Computed values

La2YMg2 in Cmmm, no. 65 | r2SCAN | La-site Vzz: 9.46 ×10²¹ V/m² | lanthanum electric field gradient (EFG) asymmetry parameter: 0.94 | magnitude of CQ(La): 47.1 MHz | highest-frequency La NQR line: 9.14 MHz | Y-site Vzz: 3.19 ×10²¹ V/m² | yttrium electric field gradient (EFG) asymmetry parameter: 0.14
BaRhZn in P-6m2 | r2SCAN | Zn-site Vzz: 8.41 ×10²¹ V/m² | zinc electric field gradient (EFG) asymmetry parameter: 0.00 | magnitude of CQ(Zn): 24.8 MHz | highest-frequency Zn NQR line: 7.44 MHz
TiRh4Zn3 in I4/mmm, no. 139 | r2SCAN | Ti-site Vzz: -0.35 ×10²¹ V/m² | titanium electric field gradient (EFG) asymmetry parameter: 0.00 | magnitude of CQ(Ti): 2.09 MHz | highest-frequency Ti NQR line: 0.448 MHz | Rh-site Vzz: -2.95 ×10²¹ V/m² | rhodium electric field gradient (EFG) asymmetry parameter: 0.43
La3ZrZn4 in P4/mmm, no. 123 | r2SCAN | Zr-site Vzz: 6.82 ×10²¹ V/m² | zirconium electric field gradient (EFG) asymmetry parameter: 0.00 | magnitude of CQ(Zr): 29.0 MHz | highest-frequency Zr NQR line: 8.70 MHz